[transition-state theory on RPBE//r2SCAN+rVV10] Si(110), with one F on each top Si atom, etch step (*Si)(*SiF)2SiF + HF(g) → (*SiF)2SiF2 + *SiH (HF breaking the Si-Si back bond), 1.25 nm² cell (remark: r2SCAN+rVV10 missed its lab check on barriers): log10 of the rate of passage through the TS in s⁻¹ per free site from the gas-phase reactant at 1 Torr and 25 °C = -28.0, log10 of the rate of passage through the TS in s⁻¹ per free site from the gas-phase reactant at 1 Torr and 250 °C = -14.6, log10 of the rate of passage through the TS in s⁻¹ per free site from the gas-phase reactant at 1 Torr and 600 °C = -7.4
[transition-state theory on RPBE//r2SCAN+rVV10] amorphous SiO2 with 4.1 OH/nm², reaction O-H* + SiMe3Cl → O-SiMe3* + HCl (first ligand exchange), 1.45 nm² cell (remark: r2SCAN+rVV10 missed its lab check on barriers; one patch of a glass that a learned potential made; the reference surface relaxed to a lower form): log rate (base 10, s⁻¹ per free site) with the gas at 1 Torr as the initial state, at 100 °C = -20.6, log rate (base 10, s⁻¹ per free site) with the gas at 1 Torr as the initial state, at 200 °C = -16.2, log rate (base 10, s⁻¹ per free site) with the gas at 1 Torr as the initial state, at 300 °C = -13.4, log rate (base 10, s⁻¹ per free site) with the gas at 1 Torr as the initial state, at 400 °C = -11.3